Calculated properties

formula & space group & method & result \\
\hline
orthorhombic RuFeSi$_2$ & Pmma, no. 51 & r2SCAN & mean Bader basin volume (Fe) 10.9 Å³; mean Bader basin volume (Ru) 15.0 Å³; mean Bader basin volume (Si) 9.7 Å³ \\
monoclinic Ba$_6$PSe$_2$Br$_3$ & C2/m, no. 12 & r2SCAN+rVV10 & mean Bader basin volume (Ba) 29.9 Å³; mean Bader basin volume (P) 42.6 Å³; mean Bader basin volume (Se) 42.0 Å³; mean Bader basin volume (Br) 41.0 Å³ \\
La2Mg4NiPd & Amm2 & r2SCAN & mean Bader basin volume (La) 27.0 Å³; mean Bader basin volume (Mg) 12.9 Å³; mean Bader basin volume (Ni) 38.1 Å³; mean Bader basin volume (Pd) 41.0 Å³ \\
monoclinic RhSr$_4$Cl$_3$ & P2/c, no. 13 & r2SCAN+rVV10 & mean Bader basin volume (Sr) 22.4 Å³; mean Bader basin volume (Rh) 50.2 Å³; mean Bader basin volume (Cl) 34.8 Å³ \\
orthorhombic Zn$_3$HgSe$_4$ & Pmn2$_1$, no. 31 & r2SCAN+rVV10 & mean Bader basin volume (Hg) 25.8 Å³; mean Bader basin volume (Zn) 14.6 Å³; mean Bader basin volume (Se) 30.4 Å³ \\
RuIr3 & I4/mmm & r2SCAN & mean Bader basin volume (Ru) 12.5 Å³; mean Bader basin volume (Ir) 14.5 Å³ \\
Y9C4OI8 & Pmmn & r2SCAN+rVV10 & mean Bader basin volume (Y) 15.2 Å³; mean Bader basin volume (C) 22.3 Å³; mean Bader basin volume (O) 12.8 Å³; mean Bader basin volume (I) 44.9 Å³ \\
monoclinic Ti$_3$CS$_3$ & P2$_1$/m, no. 11 & r2SCAN & mean Bader basin volume (Ti) 8.8 Å³; mean Bader basin volume (C) 14.0 Å³; mean Bader basin volume (S) 22.1 Å³ \\
rhombohedral Mo$_6$LaTe$_8$ & R-3, no. 148 & r2SCAN+rVV10 & mean Bader basin volume (La) 23.3 Å³; mean Bader basin volume (Mo) 15.5 Å³; mean Bader basin volume (Te) 32.6 Å³ \\
tetragonal TiGeVO$_6$ & P4$_2$nm, no. 102 & r2SCAN+U & mean Bader basin volume (Ti) 6.8 Å³; mean Bader basin volume (Ge) 6.0 Å³; mean Bader basin volume (V) 6.8 Å³; mean Bader basin volume (O) 11.5 Å³ \\
monoclinic C$_{16}$H$_{12}$N$_2$O & P2$_1$, no. 4 & r2SCAN+rVV10 & mean Bader basin volume (C) 9.6 Å³; mean Bader basin volume (H) 6.3 Å³; mean Bader basin volume (O) 18.1 Å³; mean Bader basin volume (N) 12.2 Å³ \\
monoclinic Hf$_4$CO & P2$_1$/c, no. 14 & r2SCAN & mean Bader basin volume (Hf) 17.5 Å³; mean Bader basin volume (C) 14.1 Å³; mean Bader basin volume (O) 10.2 Å³ \\
monoclinic TaPa$_2$Na$_3$N$_6$ & C2/m, no. 12 & r2SCAN & mean Bader basin volume (Na) 8.8 Å³; mean Bader basin volume (Pa) 16.8 Å³; mean Bader basin volume (Ta) 10.7 Å³; mean Bader basin volume (N) 16.8 Å³ \\
V4Ru3Pt2 & C2/m & r2SCAN & mean Bader basin volume (V) 9.6 Å³; mean Bader basin volume (Ru) 16.3 Å³; mean Bader basin volume (Pt) 18.7 Å³ \\
tetragonal Cd$_4$MgS$_5$ & I-4, no. 82 & r2SCAN+rVV10 & mean Bader basin volume (Mg) 6.3 Å³; mean Bader basin volume (Cd) 20.5 Å³; mean Bader basin volume (S) 31.3 Å³ \\
Pb4Ga4GeS12 & P-421c & r2SCAN & mean Bader basin volume (Pb) 25.7 Å³; mean Bader basin volume (Ga) 12.1 Å³; mean Bader basin volume (Ge) 12.7 Å³; mean Bader basin volume (S) 28.6 Å³ \\
hexagonal Sc$_2$NS & P6$_3$/mmc, no. 194 & r2SCAN & mean Bader basin volume (Sc) 9.7 Å³; mean Bader basin volume (N) 15.4 Å³; mean Bader basin volume (S) 22.5 Å³ \\
CaMgAg6 & Pmm2 & r2SCAN & mean Bader basin volume (Ca) 12.8 Å³; mean Bader basin volume (Mg) 6.4 Å³; mean Bader basin volume (Ag) 22.0 Å³ \\
monoclinic ScCuSe$_2$ & C2/m, no. 12 & r2SCAN & mean Bader basin volume (Cu) 13.8 Å³; mean Bader basin volume (Sc) 10.8 Å³; mean Bader basin volume (Se) 29.8 Å³ \\
tetragonal AuPd$_6$W & P4/mmm, no. 123 & r2SCAN & mean Bader basin volume (W) 13.6 Å³; mean Bader basin volume (Pd) 15.0 Å³; mean Bader basin volume (Au) 17.9 Å³ \\
Ni8GaSi2 & C2/m & r2SCAN & mean Bader basin volume (Ni) 10.9 Å³; mean Bader basin volume (Ga) 11.5 Å³; mean Bader basin volume (Si) 10.1 Å³ \\
Ti4MoPd & P4/mmm & r2SCAN & mean Bader basin volume (Ti) 12.9 Å³; mean Bader basin volume (Mo) 22.0 Å³; mean Bader basin volume (Pd) 22.4 Å³ \\
Sc2Ni17C3 & R-3m & r2SCAN & mean Bader basin volume (Sc) 10.6 Å³; mean Bader basin volume (Ni) 11.5 Å³; mean Bader basin volume (C) 9.3 Å³ \\
tetragonal PdCo$_2$V$_2$ & P4/mbm, no. 127 & r2SCAN & mean Bader basin volume (V) 9.5 Å³; mean Bader basin volume (Co) 12.8 Å³; mean Bader basin volume (Pd) 16.7 Å³ \\
FeCo3Ir4 & I4/mmm & r2SCAN & mean Bader basin volume (Fe) 9.2 Å³; mean Bader basin volume (Co) 9.6 Å³; mean Bader basin volume (Ir) 16.1 Å³ \\
tetragonal Sn$_3$ZnAu$_4$Ca$_2$ & P-4m2, no. 115 & r2SCAN & mean Bader basin volume (Ca) 15.5 Å³; mean Bader basin volume (Au) 27.9 Å³; mean Bader basin volume (Zn) 16.6 Å³; mean Bader basin volume (Sn) 23.7 Å³ \\
SrNiAgGe & P4/nmm & r2SCAN & mean Bader basin volume (Sr) 20.2 Å³; mean Bader basin volume (Ni) 14.4 Å³; mean Bader basin volume (Ag) 28.2 Å³; mean Bader basin volume (Ge) 24.7 Å³ \\
orthorhombic CuPd$_6$Ni$_2$ & Fmmm, no. 69 & r2SCAN & mean Bader basin volume (Ni) 10.7 Å³; mean Bader basin volume (Pd) 15.3 Å³; mean Bader basin volume (Cu) 10.7 Å³ \\
monoclinic BaAs$_3$ & C2/m, no. 12 & r2SCAN+rVV10 & mean Bader basin volume (Ba) 27.2 Å³; mean Bader basin volume (As) 27.5 Å³ \\
hexagonal GaInMg$_2$Sc$_2$ & P-6m2, no. 187 & r2SCAN & mean Bader basin volume (Sc) 14.3 Å³; mean Bader basin volume (Mg) 7.2 Å³; mean Bader basin volume (In) 43.5 Å³; mean Bader basin volume (Ga) 39.2 Å³ \\
AuZnGa & F-43m & r2SCAN & mean Bader basin volume (Au) 24.5 Å³; mean Bader basin volume (Zn) 14.4 Å³; mean Bader basin volume (Ga) 16.1 Å³ \\
tetragonal Cu$_4$La$_5$P$_4$O$_4$Cl$_2$ & I4/mmm, no. 139 & r2SCAN & mean Bader basin volume (La) 19.3 Å³; mean Bader basin volume (Cu) 13.0 Å³; mean Bader basin volume (P) 20.9 Å³; mean Bader basin volume (O) 13.0 Å³; mean Bader basin volume (Cl) 26.7 Å³ \\